DFT results

Task: estimate the DFT-r2SCAN result for MnMgP2O7 in C2.
Answer: density ρ 3.48 g/cm^3, E_hull (compound itself excluded from the hull) -4 meV per atom and E_coh 5.43 eV atom⁻¹

Q: What does r²SCAN+U give for MoCa2Cl6 in Imma?
A: The density ρ is 2.74 g/cm^3 and the E_hull (compound itself excluded from the hull) is 132 meV per atom.

Task: estimate the DFT-r2SCAN result for Er7P2Se6 in Fm-3m.
Answer: density ρ 7.90 g/cm^3, E_hull (compound itself excluded from the hull) 2 meV per atom and density of states at the Fermi level 0.30 per eV per atom

Task: estimate the DFT-r2SCAN result for CaTa2O6 in P-31m.
Answer: density ρ 6.91 g/cm^3, E_hull (compound itself excluded from the hull) 46 meV per atom and E_coh 7.14 eV atom⁻¹

Q: What does DFT-PBE give for Ta2Mg3B10 in P6/mmm?
A: The density ρ is 6.34 g/cm^3, the E_hull (compound itself excluded from the hull) is -61 meV per atom, the E_coh is 5.95 eV atom⁻¹ and the density of states at the Fermi level is 0.23 per eV per atom.

Q: What does r²SCAN+rVV10 give for γ-CuBr in F-43m?
A: The density ρ is 5.38 g/cm^3, the E_hull (compound itself excluded from the hull) is 52 meV per atom and the E_coh is 3.11 eV atom⁻¹.
In experiments on CuBr (F-43m), the density is 5.26 g/cm³ (sphalerite, shock-synthesized, metastable contracted cell) and the cohesive energy is 135 kcal/mol (thermochemical cycle).

Task: estimate the DFT-PBE result for CeRu2Si2 in I4/mmm.
Answer: density ρ 7.71 g/cm^3, E_hull (compound itself excluded from the hull) -127 meV per atom, E_coh 6.27 eV atom⁻¹ and density of states at the Fermi level 1.01 per eV per atom

Q: What does r²SCAN+rVV10 give for Sn2HfOF6 in P-1?
A: The density ρ is 5.43 g/cm^3, the E_hull (compound itself excluded from the hull) is 55 meV per atom and the E_coh is 5.21 eV atom⁻¹.

Q: What does DFT-r2SCAN give for Mn2MgS3 in P63/mcm?
A: The density ρ is 3.67 g/cm^3, the E_hull (compound itself excluded from the hull) is 46 meV per atom and the E_coh is 4.10 eV atom⁻¹.

Task: estimate the DFT-PBE result for tetragonal PdO.
Answer: density ρ 7.88 g/cm^3, E_coh 3.87 eV atom⁻¹ and density of states at the Fermi level 0.26 per eV per atom
When it is measured, the density is 8.3 g/cm³ and the cohesive energy is 741 kJ/mol (heats of formation).

Q: What does r²SCAN+rVV10 give for HgTlSi5As3 in P3m1?
A: The density ρ is 5.09 g/cm^3, the E_hull (compound itself excluded from the hull) is 113 meV per atom and the E_coh is 3.60 eV atom⁻¹.

Q: What does r²SCAN+rVV10 give for LiEuInS3 in Cmcm?
A: The density ρ is 5.09 g/cm^3, the E_hull (compound itself excluded from the hull) is 69 meV per atom, the E_coh is 4.16 eV atom⁻¹ and the density of states at the Fermi level is 0.16 per eV per atom.